Q: What does r2SCAN+rVV10 give for Be3Bi2P4 (P1)?
A: The mean atomic volume is 20.1 A^3/atom.

Q: What does DFT-r2SCAN give for Ba3RuO5 (Immm)?
A: The mean atomic volume is 16.7 A^3/atom.

Task: estimate the DFT-r2SCAN result for Mn3Rh4Ge (R-3m).
Answer: mean atomic volume 14.0 A^3/atom

Q: What does DFT-r2SCAN give for half-Heusler ZrPtPb?
A: The mean atomic volume is 22.5 A^3/atom.

Task: estimate the DFT-r2SCAN result for Fe2CoCu (Fm-3m).
Answer: mean atomic volume 11.7 A^3/atom

Q: What does r2SCAN+U+rVV10 give for Ni2SnRuO6 (P21/m)?
A: The mean atomic volume is 10.5 A^3/atom.

Task: estimate the DFT-HSE06 result for Rb3Fe2GaO6 (P21).
Answer: mean atomic volume 17.1 A^3/atom

Q: What does DFT-r2SCAN give for Sr2AlS3 (P2/c)?
A: The mean atomic volume is 26.3 A^3/atom.

Q: What does r2SCAN+rVV10 give for Al3SbO6 (C2/m)?
A: The mean atomic volume is 11.5 A^3/atom.

Task: estimate the DFT-r2SCAN result for Sr2InAlO5 (I4/mmm).
Answer: mean atomic volume 14.8 A^3/atom

Task: estimate the r2SCAN+U result for BaCuFeF6 (P21/c).
Answer: mean atomic volume 14.0 A^3/atom

Q: What does DFT-r2SCAN give for Sr2N2S (I41/amd)?
A: The mean atomic volume is 20.2 A^3/atom.

Task: estimate the DFT-r2SCAN result for TiWSn2 (P-3m1).
Answer: mean atomic volume 23.8 A^3/atom

Q: What does DFT-r2SCAN give for BaMn3NiAs3 (P4/nmm)?
A: The mean atomic volume is 20.2 A^3/atom.

Task: estimate the DFT-r2SCAN result for TiSnO4 (Pmc21).
Answer: mean atomic volume 12.4 A^3/atom

Q: What does DFT-r2SCAN give for Ti4B2N (Pmn21)?
A: The mean atomic volume is 11.3 A^3/atom.